Simulation summary

HISS run on Ba2CaNbO6 [C2/m, no. 12], -3% strain applied along the [100] axis finished: theoretical E_gap = 0.00 eV